GeSiCSn (space group R3m), (11-20) surface, 5.6 Å film / BLYP / work function 4.50 eV
(11-20) In2Ga3PAs4 surface (space group R3m, #160), 6.1 Å thin film / DFT (PBEsol) / electron affinity 4.74 eV
(0001) InGaO3 surface (space group R-3, #148), 4.8 Å thin film / WC / ionization potential 5.31 eV
AgAl3 (space group P-1, #2), neutral antisite aluminum on the silver sublattice, 32-atom supercell, Ag-rich conditions / PET-OMAD-S (machine-learned potential) / formation energy 0.26 eV
Na2Au2TeSe (space group Amm2) / HSE06 hybrid DFT / calculated band gap 0.00 eV
tungsten trioxide (space group Im-3, #204), tantalum substituting for tungsten, 1 out of 8 / PET-MAD-S 1.6 (machine-learned potential) / substitution energy -0.89 eV
InAl4P5 (space group R3m) / PET-OMAD-S+D3(BJ) (machine-learned potential) / elastic constant C44 33.64 GPa / Poisson's ratio (Hill average) 0.299 / Vickers hardness (empirical estimate) 5.852 GPa / longitudinal speed of sound in a polycrystal 6.700 km/s / transverse speed of sound in a polycrystal 3.589 km/s / elastic Debye temperature 433.6 K
fluorite CdF2 (space group Fm-3m), (111) surface, 12.7 Å film / DFT (PBE) / ionization potential 8.27 eV [experiment: CdF2 (Fm-3m): ionisation energy = 11.7 eV (photoemission threshold, Ar-sputtered and annealed surface, UPS)]
MoW2O9 (space group P-3m1, #164) / PET-OMAD-S (machine-learned potential) (remark: doubtful: the cell and its end members may not have kept one structure) / energy of mixing from WO3 and MoO3 in the Pm-3m structure 1.303 meV/atom
In2GaN3 (space group Imm2, #44), neutral hydrogen interstitial, relative to the pure elements, supercell of 30 atoms / DFT (PBEsol) / formation energy 0.72 eV
CdZnSeTe (space group R3m), Ag substituting for Zn, 1 in 7 / DFT-LDA / calculated widest gap near the Fermi level 0.297 eV / calculated gap between filled and empty levels 0.000 eV
MgCd2Ag3 (space group P-3m1, #164) / PET-MAD-S 1.6 (machine-learned potential) / shear modulus (Hill average) 18.54 GPa / Young's modulus (Hill average) 51.17 GPa / highest zone-centre vibration of the computed cell 203.2 cm⁻¹ / energy of mixing from MgAg and CdAg in the Pm-3m structure -0.830 meV/atom / Poisson's ratio (Hill average) 0.380 / longitudinal speed of sound in a polycrystal 3.339 km/s
rubidium hydride (space group I4/mmm, #139), neutral hydrogen self-interstitial, (001)-oriented, in-plane biaxial strain of -2%, supercell size 32 atoms / DFT (PBEsol) / largest shift of a host atom 0.444 Å
Co4Pt2Ni (space group C2/m, #12) / EAM (force field) / shear modulus (Hill average) 56.50 GPa / Young's modulus (Hill average) 154.3 GPa / Poisson's ratio (Hill average) 0.365 / longitudinal speed of sound in a polycrystal 4.452 km/s / transverse speed of sound in a polycrystal 2.050 km/s / elastic Debye temperature 299.7 K
BiSc2N3 (space group Immm, #71) / SevenNet-l3i5 (machine-learned potential) / formation energy -0.91 eV per atom
BaSrHfTiO6 (space group I-4), Sb substituting for Ti, 1 in 4 / DFT (PBEsol) / lattice constant a 5.711 Å / lattice constant c 8.119 Å / mean distance from the doped site to its 6 nearest neighbours 1.984 Å / change in volume per atom 1.228 %